Relaxed structures from a DFT study of interstitial O near the interface of Al2O3 on Ge(001)

They can include metastable forms and reference structures, such as a clean host or a free molecule. Learned potentials proposed many of the starting structures, and made any amorphous part.

A periodic cell (Al52Ge96H4O91, charge -2), relaxed in r2SCAN:
243
Lattice="11.3521 0 0 0 11.3521 0 0.9681 0.4424 29.8057" pbc="T T T"
O 8.448 8.723 0.047
Ge 2.06 2.004 0.434
Ge 5.047 10.565 0.455
Ge 7.495 1.395 0.709
Ge 4.846 4.596 0.659
Ge 10.606 4.854 0.788
Ge 1.092 6.502 0.817
Ge 9.799 9.603 0.819
Ge 7.201 7.128 0.861
O 6.059 5.776 1.287
Ge 3.338 0.35 1.841
Ge 0.309 2.982 1.925
Ge 6.046 2.908 1.975
Ge 3.076 5.7 1.967
Ge 0.233 8.454 2.045
Ge 5.908 8.814 1.979
Ge 8.895 5.894 2.129
Ge 8.82 11.372 2.172
Ge 1.762 10.123 3.186
Ge 4.474 7.27 3.295
Ge 10.282 1.544 3.401
Ge 7.407 4.405 3.376
Ge 4.639 1.577 3.484
Ge 1.754 4.286 3.469
Ge 7.356 10.018 3.548
Ge 10.233 7.231 3.644
Ge 5.949 5.856 4.741
Ge 3.099 8.685 4.744
Ge 0.376 0.125 4.767
Ge 8.821 2.975 4.811
Ge 5.99 0.132 4.914
Ge 3.184 2.944 4.9
Ge 0.343 5.74 4.892
Ge 8.789 8.646 4.974
Ge 4.587 4.437 6.242
Ge 1.724 7.252 6.241
Ge 4.524 10.051 6.24
Ge 1.752 1.517 6.279
Ge 7.429 1.563 6.284
Ge 10.245 4.349 6.274
Ge 7.351 7.189 6.291
Ge 10.267 10.104 6.255
Ge 8.851 0.151 7.696
Ge 0.31 2.948 7.682
Ge 5.987 2.996 7.669
Ge 3.153 5.835 7.661
Ge 8.819 5.78 7.672
Ge 0.288 8.642 7.671
Ge 5.949 8.65 7.671
Ge 3.157 11.456 7.695
Ge 4.574 1.553 9.099
Ge 10.253 1.561 9.124
Ge 1.727 4.398 9.087
Ge 7.421 4.376 9.099
Ge 4.552 7.24 9.095
Ge 10.216 7.218 9.108
Ge 1.714 10.052 9.08
Ge 7.395 10.068 9.089
Ge 6.019 0.162 10.535
Ge 3.108 2.938 10.513
Ge 8.818 2.962 10.534
Ge 6.002 5.824 10.463
Ge 11.66 5.81 10.532
Ge 3.11 8.639 10.493
Ge 8.791 8.642 10.528
Ge 11.686 11.487 10.497
Ge 4.575 4.395 11.82
Ge 10.261 4.347 11.948
Ge 4.519 10.08 11.866
Ge 10.237 10.111 11.88
Ge 1.696 1.521 12.001
Ge 7.446 1.562 12.012
Ge 7.357 7.211 11.955
Ge 1.707 7.27 11.966
Ge 5.946 3.043 13.308
Ge 3.184 5.778 13.25
Ge 8.835 5.779 13.324
Ge 5.875 8.669 13.298
Ge 11.631 8.765 13.348
Ge 3.15 11.433 13.389
Ge 8.96 11.512 13.413
Ge 11.561 2.863 13.456
Ge 1.812 4.312 14.635
Ge 7.36 10.092 14.597
Ge 4.658 1.494 14.725
Ge 10.199 7.307 14.683
Ge 7.46 4.325 14.778
Ge 4.478 7.211 14.752
Ge 1.647 10.157 14.914
Ge 10.13 1.626 15.149
Ge 11.771 5.879 15.825
Ge 6.459 0.495 15.977
Ge 6.263 6.06 15.984
Ge 8.56 8.579 16.023
Ge 3.115 2.793 16.102
Ge 2.778 8.363 16.151
Ge 7.941 2.474 16.374
Ge 0.571 0.439 16.565
O 7.468 7.242 16.672
O 1.495 7.059 16.827
H 11.047 5.184 16.993
O 1.772 1.913 17.092
O 6.382 3.144 17.374
O 9.095 9.51 17.375
H 5.952 11.512 17.367
O 3.574 9.129 17.472
O 3.589 3.55 17.645
O 5.774 5.853 17.716
O 8.706 2.321 18.064
O 11.713 10.995 18.084
O 6.467 9.154 18.19
Al 5.249 4.226 18.396
Al 6.592 7.351 18.543
Al 1.839 3.148 18.572
Al 0.992 6.752 18.587
Al 4.776 9.177 18.691
O 1.693 5.086 18.801
Al 7.049 2.413 18.98
O 11.405 3.057 18.983
Al 8.348 9.372 18.984
O 5.776 1.276 19.207
O 1.264 8.322 19.191
O 10.747 6.199 19.322
O 8.138 7.576 19.375
Al 11.696 9.78 19.387
Al 9.86 2.211 19.547
O 5.052 7.679 19.578
O 6.601 3.955 19.724
O 4.363 4.774 19.825
O 10.06 9.16 19.827
O 4.45 10.399 19.924
Al 11.188 4.573 20.037
O 7.701 10.654 20.039
O 2.49 3.007 20.222
Al 6.018 11.296 20.215
Al 2.708 4.922 20.333
Al 9.784 7.431 20.322
O 8.099 1.888 20.354
O 10.253 0.689 20.558
O 9.761 3.732 20.689
O 1.35 10.698 20.695
Al 5.622 4.421 21.142
O 2.951 6.574 21.078
Al 3.089 10.479 21.091
O 1.056 4.964 21.273
Al 4.523 7.501 21.278
Al 8.52 11.657 21.369
Al 8.404 3.11 21.626
Al 11.609 0.441 21.664
O 5.65 6.124 21.69
O 11.159 7.373 21.71
O 8.769 6.965 21.793
Al 2.716 2.392 21.878
Al 1.39 6.611 21.924
O 3.449 0.657 22.003
O 3.497 8.99 21.997
O 6.275 11.543 21.979
O 4.557 3.298 22.064
O 6.245 8.511 22.094
O 0.961 1.898 22.32
O 7.249 4.211 22.329
Al 7.07 6.974 22.276
O 8.809 1.66 22.584
O 8.493 10.326 22.681
Al 10.02 7.096 23.05
Al 4.91 0.601 23.051
Al 6.757 9.847 23.131
O 11.266 10.892 23.161
O 2.568 3.25 23.498
O 1.713 6.69 23.581
Al 4.289 3.451 23.826
Al 3.829 9.068 23.764
O 5.097 10.369 23.83
O 7.411 6.438 23.934
Al 9.759 10.243 23.991
Al 0.891 2.69 24.07
Al 7.101 4.587 24.1
O 10.37 5.772 24.204
O 9.983 8.446 24.164
O 4.821 1.815 24.306
Al 8.851 1.829 24.306
O 4.415 7.579 24.336
O 10.28 2.889 24.418
O 5.292 4.777 24.507
O 7.363 2.768 24.555
O 2.569 10.022 24.636
Al 1.029 10.927 24.59
Al 12.114 5.925 24.723
O 7.12 9.107 24.834
O 9.006 11.557 24.995
O 1.306 1.243 25.075
O 0.847 4.239 25.172
Al 9.924 4.396 25.385
Al 4.852 6.337 25.43
Al 7.639 7.455 25.376
O 11.173 10.07 25.573
O 8.144 4.714 25.665
Al 10.68 8.255 25.952
Al 5.168 1.445 26.055
O 11.99 6.997 26.114
O 6.57 11.704 26.166
Al 7.291 3.239 26.329
Al 6.421 9.949 26.298
O 6.306 6.872 26.418
O 9.028 7.644 26.416
Al 3.219 10.151 26.375
O 3.704 0.58 26.459
O 2.728 3.128 26.681
O 3.709 5.882 26.695
Al 8.381 11.658 26.743
Al 2.127 1.457 26.844
O 5.657 2.946 26.787
O 8.507 2.136 26.88
O 4.854 9.589 26.918
Al 0.893 3.842 26.959
O 10.425 4.051 27.038
O 2.724 8.51 26.961
O 1.667 10.959 27.218
Al 2.103 6.841 27.267
O 7.913 9.947 27.333
O 11.908 2.174 27.503
Al 11.244 10.561 27.455
O 9.969 11.739 27.579
Al 3.409 4.38 27.695
O 10.712 8.893 27.654
Al 10.12 2.273 27.771
O 1.696 5.132 27.843
Al 8.983 8.664 28.045
Al 6.368 6.783 28.223
Al 3.86 8.594 28.429
O 6.079 5.131 28.725
O 7.972 7.397 28.841
O 2.571 1.324 28.945
H 5.563 10.498 28.919
O 2.541 7.314 28.973
O 5.252 7.791 29.012
Al 2.102 11.008 29.005
H 10.978 5.014 29.23
O 11.744 10.762 29.306
O 9.582 2.598 29.427
O 3.764 3.796 29.358
O 3.286 9.906 29.444
O 7.317 0.759 29.662

A periodic cell (Al52Ge96H4O91), relaxed in r2SCAN:
243
Lattice="11.3521 0 0 0 11.3521 0 0.9681 0.4424 29.8057" pbc="T T T"
O 8.522 8.729 0.089
Ge 4.742 3.841 0.167
Ge 5.049 10.55 0.422
Ge 2.103 1.96 0.505
Ge 7.596 1.302 0.693
Ge 10.598 4.875 0.716
Ge 1.075 6.534 0.782
Ge 7.45 7.421 0.829
Ge 9.911 9.648 0.872
O 4.346 5.084 1.351
Ge 3.373 0.307 1.88
Ge 6.127 2.787 1.933
Ge 0.337 3.059 1.913
Ge 5.842 8.796 1.992
Ge 2.991 5.91 2.145
Ge 8.858 5.852 2.097
Ge 0.269 8.445 2.085
Ge 8.861 11.347 2.22
Ge 1.754 10.141 3.231
Ge 10.307 1.581 3.387
Ge 7.333 4.421 3.35
Ge 4.449 7.376 3.439
Ge 4.633 1.593 3.491
Ge 1.72 4.342 3.525
Ge 10.179 7.236 3.631
Ge 7.338 10.007 3.553
Ge 0.367 0.159 4.788
Ge 8.802 2.999 4.779
Ge 5.92 5.873 4.774
Ge 3.073 8.776 4.846
Ge 5.987 0.15 4.92
Ge 3.169 2.968 4.903
Ge 0.28 5.768 4.921
Ge 8.767 8.655 4.988
Ge 1.746 1.539 6.294
Ge 7.426 1.585 6.277
Ge 4.563 4.445 6.262
Ge 10.195 4.373 6.289
Ge 7.338 7.203 6.312
Ge 1.691 7.271 6.262
Ge 4.526 10.111 6.299
Ge 10.254 10.12 6.259
Ge 3.143 0.147 7.735
Ge 8.841 0.17 7.697
Ge 0.283 2.965 7.68
Ge 5.981 3.009 7.676
Ge 3.129 5.85 7.672
Ge 8.79 5.797 7.702
Ge 0.27 8.667 7.689
Ge 5.937 8.667 7.693
Ge 4.567 1.581 9.125
Ge 10.241 1.574 9.131
Ge 1.703 4.412 9.092
Ge 7.4 4.388 9.12
Ge 10.2 7.237 9.122
Ge 4.531 7.255 9.105
Ge 1.701 10.073 9.096
Ge 7.387 10.087 9.097
Ge 6.009 0.176 10.546
Ge 3.09 2.962 10.523
Ge 8.805 2.972 10.542
Ge 5.978 5.837 10.474
Ge 11.646 5.825 10.541
Ge 3.095 8.654 10.503
Ge 8.779 8.661 10.538
Ge 11.67 11.502 10.509
Ge 4.556 4.411 11.833
Ge 4.509 10.09 11.872
Ge 10.225 10.124 11.891
Ge 1.685 1.533 12.007
Ge 7.437 1.571 12.021
Ge 10.25 4.357 11.952
Ge 7.344 7.224 11.958
Ge 1.695 7.281 11.974
Ge 5.932 3.051 13.308
Ge 3.168 5.791 13.262
Ge 8.822 5.788 13.322
Ge 5.864 8.679 13.304
Ge 11.62 8.774 13.352
Ge 3.139 11.441 13.392
Ge 8.947 11.52 13.422
Ge 11.55 2.873 13.459
Ge 1.799 4.319 14.64
Ge 7.351 10.095 14.605
Ge 4.652 1.498 14.723
Ge 10.191 7.311 14.682
Ge 7.45 4.329 14.773
Ge 4.47 7.218 14.757
Ge 1.639 10.161 14.914
Ge 10.124 1.632 15.153
Ge 11.759 5.884 15.829
Ge 6.449 0.499 15.981
Ge 6.257 6.062 15.982
Ge 8.556 8.579 16.024
Ge 3.108 2.796 16.097
Ge 2.769 8.365 16.152
Ge 7.93 2.479 16.371
Ge 0.566 0.442 16.563
O 7.468 7.238 16.668
O 1.489 7.061 16.823
H 11.031 5.196 16.998
O 1.768 1.911 17.082
O 6.376 3.14 17.37
O 9.102 9.503 17.374
H 5.939 11.533 17.376
O 3.571 9.134 17.466
O 3.583 3.549 17.639
O 5.772 5.849 17.711
O 8.703 2.324 18.054
O 11.71 10.995 18.079
O 6.472 9.151 18.183
Al 5.246 4.224 18.389
Al 6.597 7.346 18.538
Al 1.837 3.143 18.564
Al 0.991 6.752 18.585
Al 4.78 9.173 18.68
O 1.686 5.083 18.803
Al 7.047 2.411 18.975
O 11.406 3.053 18.974
Al 8.349 9.367 18.981
O 5.773 1.278 19.212
O 1.27 8.319 19.19
O 10.749 6.2 19.325
O 8.137 7.573 19.381
Al 11.696 9.773 19.377
Al 9.864 2.212 19.531
O 5.055 7.673 19.567
O 6.608 3.954 19.723
O 4.362 4.767 19.821
O 10.061 9.158 19.828
O 4.452 10.394 19.914
Al 11.195 4.571 20.03
O 7.702 10.651 20.036
O 2.487 3.001 20.216
Al 6.018 11.289 20.206
O 8.102 1.881 20.343
Al 2.706 4.916 20.329
Al 9.785 7.429 20.32
O 10.254 0.688 20.549
O 9.765 3.73 20.68
O 1.351 10.692 20.687
Al 5.62 4.414 21.13
O 2.956 6.564 21.081
Al 3.09 10.47 21.073
O 1.057 4.958 21.279
Al 4.527 7.487 21.259
Al 8.535 11.657 21.346
Al 11.609 0.429 21.648
Al 8.403 3.109 21.605
O 5.654 6.114 21.687
O 11.168 7.375 21.716
O 8.778 6.959 21.802
Al 2.717 2.379 21.863
Al 1.396 6.607 21.923
O 3.443 0.643 22.005
O 3.507 8.984 21.985
O 6.264 11.517 21.98
O 4.562 3.285 22.052
O 6.247 8.501 22.096
O 0.957 1.885 22.315
O 7.256 4.192 22.342
Al 7.075 6.965 22.268
O 8.802 1.661 22.576
O 8.495 10.329 22.67
Al 4.903 0.59 23.048
Al 10.035 7.088 23.048
Al 6.757 9.857 23.101
O 11.258 10.87 23.148
O 2.572 3.235 23.489
O 1.716 6.696 23.587
Al 3.846 9.057 23.739
Al 4.295 3.446 23.802
O 7.407 6.424 23.934
O 5.105 10.366 23.852
Al 0.891 2.675 24.041
Al 9.744 10.235 23.973
Al 7.117 4.567 24.102
O 10.381 5.769 24.224
O 9.987 8.437 24.177
O 4.83 1.814 24.301
Al 8.852 1.823 24.289
O 4.44 7.583 24.34
O 10.286 2.876 24.433
O 5.309 4.758 24.51
Al 1.038 10.885 24.546
O 7.367 2.751 24.605
O 2.579 9.994 24.627
Al 12.128 5.905 24.718
O 7.148 9.115 24.823
O 1.31 1.206 25.036
O 9.021 11.558 25.003
O 0.868 4.22 25.175
Al 7.662 7.46 25.346
Al 9.936 4.386 25.395
Al 4.91 6.336 25.401
O 11.214 10.043 25.583
O 8.161 4.707 25.678
Al 10.721 8.234 25.943
Al 5.171 1.444 26.038
O 12.018 6.95 26.144
O 6.576 11.711 26.184
Al 6.429 9.951 26.271
O 3.72 0.548 26.439
Al 7.29 3.255 26.37
O 6.346 6.888 26.419
O 9.048 7.619 26.411
Al 3.244 10.115 26.352
O 2.764 3.059 26.617
Al 2.12 1.407 26.728
O 3.775 5.849 26.67
Al 8.388 11.668 26.745
O 5.623 2.957 26.817
O 2.773 8.468 26.938
O 4.883 9.58 26.95
O 8.488 2.139 26.961
Al 0.927 3.81 26.95
O 10.461 4.031 27.052
O 1.697 10.942 27.224
Al 2.162 6.795 27.252
O 7.918 9.942 27.329
Al 11.267 10.55 27.438
O 11.947 2.137 27.476
Al 3.506 4.303 27.55
O 9.987 11.725 27.577
O 10.714 8.885 27.661
Al 10.151 2.255 27.763
O 1.812 5.044 27.858
Al 8.983 8.642 27.949
Al 6.432 6.752 28.219
Al 3.916 8.576 28.4
O 6.412 5.031 28.574
O 8.008 7.427 28.901
H 5.564 10.512 28.876
O 2.613 1.336 29.006
O 2.558 7.304 28.954
O 5.26 7.692 28.996
Al 2.153 11.009 28.991
H 10.982 5.037 29.151
O 4.041 3.726 29.292
O 11.784 10.76 29.309
O 9.669 2.561 29.447
O 3.326 9.885 29.427
O 7.355 0.721 29.661

A periodic cell (Al52Ge96H4O91), relaxed in r2SCAN:
243
Lattice="11.3521 0 0 0 11.3521 0 0.9681 0.4424 29.8057" pbc="T T T"
O 8.55 8.734 0.095
Ge 4.164 4.444 0.297
Ge 2.104 1.988 0.508
Ge 5.062 10.58 0.452
Ge 7.592 1.345 0.727
Ge 10.621 4.859 0.756
Ge 1.074 6.557 0.804
Ge 7.484 7.432 0.831
Ge 9.925 9.666 0.884
O 4.802 3.066 1.153
Ge 3.407 0.344 1.905
Ge 0.346 3.024 1.939
Ge 3.056 5.811 2.002
Ge 5.876 8.798 1.998
Ge 8.882 5.849 2.116
Ge 0.295 8.471 2.09
Ge 6.203 2.709 2.203
Ge 8.865 11.352 2.231
Ge 1.823 10.129 3.231
Ge 10.341 1.538 3.419
Ge 4.52 7.263 3.363
Ge 1.818 4.278 3.481
Ge 7.42 4.42 3.45
Ge 4.701 1.453 3.649
Ge 10.243 7.21 3.635
Ge 7.39 9.964 3.579
Ge 0.417 0.117 4.804
Ge 8.866 2.954 4.834
Ge 5.97 5.848 4.823
Ge 3.119 8.669 4.794
Ge 3.223 2.913 4.933
Ge 0.363 5.716 4.89
Ge 8.825 8.613 5.003
Ge 6.036 11.365 5.029
Ge 1.778 1.505 6.316
Ge 7.46 1.536 6.309
Ge 10.273 4.337 6.297
Ge 4.598 4.409 6.287
Ge 1.732 7.224 6.261
Ge 7.386 7.183 6.343
Ge 4.549 9.976 6.331
Ge 10.296 10.09 6.275
Ge 8.884 0.135 7.723
Ge 0.327 2.928 7.71
Ge 6.015 2.969 7.694
Ge 3.164 5.814 7.69
Ge 8.844 5.757 7.703
Ge 0.311 8.628 7.691
Ge 5.975 8.601 7.749
Ge 3.178 11.434 7.728
Ge 4.596 1.531 9.124
Ge 1.739 4.379 9.112
Ge 7.442 4.353 9.124
Ge 4.562 7.2 9.143
Ge 10.238 7.204 9.128
Ge 1.731 10.034 9.107
Ge 7.419 10.056 9.117
Ge 10.276 1.542 9.155
Ge 3.124 2.918 10.528
Ge 6.016 5.787 10.495
Ge 3.124 8.621 10.518
Ge 8.812 8.626 10.547
Ge 0.352 11.467 10.522
Ge 8.834 2.941 10.557
Ge 11.676 5.795 10.553
Ge 6.039 11.499 10.56
Ge 4.585 4.368 11.844
Ge 4.532 10.066 11.882
Ge 10.25 10.095 11.898
Ge 1.713 1.505 12.017
Ge 7.46 1.546 12.035
Ge 10.275 4.332 11.962
Ge 7.37 7.196 11.967
Ge 1.718 7.255 11.986
Ge 5.951 3.018 13.328
Ge 3.195 5.763 13.262
Ge 8.848 5.766 13.332
Ge 5.887 8.656 13.309
Ge 11.639 8.749 13.362
Ge 3.162 11.417 13.404
Ge 8.974 11.499 13.426
Ge 11.574 2.849 13.463
Ge 1.818 4.301 14.64
Ge 7.371 10.081 14.605
Ge 4.664 1.474 14.746
Ge 10.206 7.293 14.693
Ge 7.458 4.323 14.778
Ge 4.48 7.205 14.756
Ge 1.646 10.15 14.918
Ge 10.133 1.626 15.152
Ge 11.775 5.865 15.831
Ge 6.473 0.482 15.988
Ge 6.263 6.056 15.985
Ge 8.567 8.566 16.029
Ge 3.115 2.782 16.104
Ge 2.775 8.357 16.149
Ge 7.931 2.481 16.369
Ge 0.567 0.439 16.561
O 7.471 7.232 16.673
O 1.495 7.055 16.823
H 11.052 5.172 16.999
O 1.768 1.908 17.086
O 6.365 3.147 17.365
O 9.098 9.503 17.377
H 5.986 11.513 17.389
O 3.57 9.132 17.462
O 3.576 3.553 17.642
O 5.765 5.854 17.711
O 8.694 2.334 18.05
O 11.699 11 18.077
O 6.465 9.153 18.179
Al 5.233 4.23 18.388
Al 6.586 7.35 18.536
Al 1.828 3.15 18.561
Al 0.982 6.761 18.583
Al 4.773 9.181 18.679
O 1.674 5.09 18.8
Al 7.032 2.421 18.967
O 11.396 3.062 18.969
Al 8.332 9.375 18.978
O 5.753 1.292 19.209
O 1.255 8.33 19.186
O 10.737 6.212 19.318
O 8.125 7.58 19.379
Al 11.68 9.782 19.375
Al 9.852 2.225 19.524
O 5.045 7.683 19.567
O 6.593 3.962 19.723
O 4.35 4.782 19.818
O 10.044 9.171 19.83
O 4.438 10.403 19.911
Al 11.182 4.582 20.021
O 7.681 10.663 20.029
O 2.477 3.013 20.213
Al 5.999 11.306 20.206
O 8.087 1.893 20.333
Al 2.693 4.928 20.325
Al 9.768 7.439 20.314
O 10.24 0.699 20.537
O 9.748 3.743 20.669
O 1.336 10.705 20.683
Al 5.604 4.432 21.129
O 2.937 6.58 21.071
Al 3.075 10.486 21.07
Al 8.522 0.319 21.332
O 1.041 4.969 21.273
Al 4.506 7.505 21.257
Al 11.594 0.446 21.637
Al 8.383 3.127 21.592
O 5.632 6.132 21.69
O 11.148 7.386 21.708
O 8.752 6.982 21.799
Al 2.699 2.397 21.861
Al 1.377 6.619 21.913
O 3.424 0.662 22.001
O 3.486 9.001 21.986
O 6.241 11.536 21.979
O 4.542 3.308 22.054
O 6.221 8.523 22.094
O 0.937 1.905 22.302
O 7.238 4.214 22.333
Al 7.051 6.989 22.267
O 8.786 1.674 22.559
O 8.473 10.348 22.659
Al 4.883 0.617 23.047
Al 10.009 7.117 23.038
Al 6.732 9.882 23.095
O 11.237 10.896 23.139
O 2.544 3.26 23.483
O 1.703 6.705 23.575
Al 3.823 9.086 23.742
Al 4.265 3.472 23.804
O 7.372 6.45 23.937
O 5.082 10.392 23.851
Al 0.86 2.703 24.024
Al 9.723 10.263 23.958
Al 7.085 4.59 24.093
O 10.345 5.801 24.211
O 9.967 8.47 24.162
O 4.802 1.84 24.301
Al 8.83 1.837 24.27
O 10.255 2.897 24.407
O 4.414 7.617 24.357
O 5.277 4.787 24.51
Al 1.013 10.92 24.541
O 7.346 2.764 24.575
O 2.555 10.028 24.627
Al 12.094 5.94 24.705
O 7.118 9.139 24.82
O 1.279 1.241 25.03
O 8.994 11.576 24.992
O 12.163 4.249 25.15
Al 7.631 7.488 25.347
Al 9.903 4.407 25.368
Al 4.88 6.363 25.41
O 11.189 10.081 25.576
O 8.126 4.723 25.663
Al 10.691 8.28 25.923
Al 5.151 1.479 26.042
O 11.988 7.016 26.105
O 6.55 11.735 26.178
Al 7.277 3.25 26.335
Al 6.395 9.979 26.264
O 3.692 0.595 26.44
O 6.318 6.922 26.438
O 9.024 7.655 26.399
Al 3.214 10.164 26.353
O 2.707 3.113 26.594
Al 2.088 1.454 26.724
O 3.725 5.916 26.674
Al 8.365 11.685 26.736
O 5.625 2.988 26.802
O 8.47 2.15 26.944
Al 12.203 3.844 26.922
O 4.847 9.606 26.94
O 10.4 4.049 27.031
O 2.709 8.54 26.975
Al 2.102 6.868 27.242
O 1.669 10.996 27.221
O 7.889 9.963 27.326
Al 11.248 10.582 27.436
O 11.91 2.174 27.477
Al 3.366 4.388 27.534
O 10.698 8.916 27.649
O 9.96 11.745 27.576
Al 10.113 2.275 27.767
O 1.695 5.13 27.782
Al 8.971 8.675 27.939
Al 6.402 6.868 28.239
Al 3.871 8.632 28.42
O 6.215 5.229 28.801
O 8.007 7.466 28.898
H 5.587 10.518 28.91
O 2.608 1.385 28.995
O 2.573 7.296 28.965
O 5.251 7.817 29.049
Al 2.129 11.065 28.989
H 11.009 5.009 29.193
O 3.789 3.891 29.267
O 11.766 10.797 29.31
O 3.286 9.934 29.446
O 9.646 2.59 29.453
O 7.379 0.731 29.703
